DFT results

* H_i near the SiO2/Si-strained Si0.5Ge0.5(001) interface, within amorphous SiO2, 0.4 Å off interface 1, attached to 1 Si in charge state q = +1, to 1 Si in charge state q = -1: hybrid DFT (HSE06) (remark: one site in one model) spin-only total magnetic moment of the supercell, charge state +1 0.00 μB, minimum bond length at the H atom (H–Si bond), charge state +1 1.465 Å, IAO charge on the hydrogen atom (q = +1) -0.11 e
* W adatom, S side, on free-standing monolayer Janus 2H-WSSe: hybrid DFT (HSE06) (remark: the same atoms are lower as another defect; such sites, shapes and spins missed their lab check) net magnetic moment from spin at q = +2 0.0 μB, net magnetic moment from spin at q = +1 1 μB, net magnetic moment from spin at q = 0 0.0 μB, net magnetic moment from spin at q = -1 1 μB, net magnetic moment from spin at q = -2 0.0 μB
* interstitial-type O defect near the interface of an orthorhombic HfO2(100) layer on non-crystalline SiO2, within amorphous SiO2, 6.2 Å off interface 2, attached to 2 Si in charge state q = 0, to 2 Si in charge state q = -2: hybrid DFT (HSE06) (remark: one site in one model; its depth differs with its charge) spin-only total magnetic moment of the supercell, charge state -2 0.00 μB, minimum bond length at the O atom (O–Si bond), charge state -2 1.599 Å, IAO charge on the oxygen atom (q = -2) -0.92 e
* Si dangling bond (backed by three Si) with added H near the interface of SiO2 on Si(001) (model 3), in the silicon, 0.9 Å away from interface 2: hybrid DFT (HSE06) (remark: one site in one model) spin-only total magnetic moment of the supercell, charge state 0 0.00 μB
* C dangling bond (backed by three Si, a C adatom over a second-layer C) near the interface of SiO2 on the polar faces of 4H-SiC, 0.4 Å into the amorphous SiO2 from interface 1, the Si face (0001) of 4H-SiC against SiO2: hybrid DFT (HSE06) (remark: one site in one model) spin-only total magnetic moment of the supercell, charge state 0 1 μB, minimum bond length at the C atom (C–Si bond), charge state 0 1.985 Å, IAO charge on the carbon atom (q = 0) -0.69 e, largest atomic Hirshfeld spin population, on C, charge state 0 0.69 μB
* near-interface Si dangling bond backed by three N, Si3N4 on the polar faces of GaN, 5.1 Å deep in a-Si3N4 on N-face GaN (000-1), interface 2: hybrid DFT (HSE06) (remark: one site in one model) spin-only total magnetic moment of the supercell, charge state -1 0.00 μB, minimum bond length at the Si atom (Si–N bond), charge state -1 1.768 Å, IAO charge on the silicon atom (q = -1) 0.68 e
* Ru on Mo's site in free-standing monolayer 2H-MoSe2: hybrid DFT (HSE06) (remark: such sites, shapes and spins missed their lab check) net magnetic moment from spin at q = +2 0.0 μB, Ru–Se bond length to the nearest neighbor (q = +2) 2.48 Å, Bader charge on Ru (q = +2) 0.24 e, net magnetic moment from spin at q = +1 1 μB, Ru–Se bond length to the nearest neighbor (q = +1) 2.44 Å, Bader charge on Ru (q = +1) 0.27 e
* In on Al's site near the interface of amorphous Al2O3 on amorphous InGaZnO4, 0.2 Å into the amorphous InGaZnO4 from interface 1, at a site bonded to 5 O: hybrid DFT (HSE06) (remark: one site in one model) spin-only total magnetic moment of the supercell, charge state +1 1 μB, minimum bond length at the In atom (In–O bond), charge state +1 1.98 Å, IAO charge on the indium atom (q = +1) 1.27 e, largest atomic Hirshfeld spin population, on O, charge state +1 0.48 μB